Calculated properties

the reaction Si3H8* → SiH3SiH2* + SiH3* on Ni/Si-terminated NiSi(111) precovered with 1.9 (EtCp) per nm², 1.54 nm² cell
functional: optB88-vdW//rev-vdW-DF2
remark: the same calculation in rev-vdW-DF2 missed its lab check on clean surfaces' barriers; the barrier may be too high, as the path starts above the reactants' lowest state; the saddle has no imaginary mode on a rigid slab; an earlier saddle may be higher
E_a from the adsorbed reactant: 0.69 eV
activation energy of the reverse reaction from the separately adsorbed products: 2.28 eV
apparent activation barrier, referenced to the gas-phase reactant: 0.06 eV

chlorine loss from adsorbed SiCl3CH3 (SiCl3CH3* → SiCl2CH3* + Cl*) on the Si/Ti-terminated C54-TiSi2(131) slab with bulk axes a < b < c
functional: rev-vdW-DF2
remark: this method missed its lab check
E_a from the adsorbed reactant: 0.24 eV
apparent activation barrier, referenced to the gas-phase reactant: -0.71 eV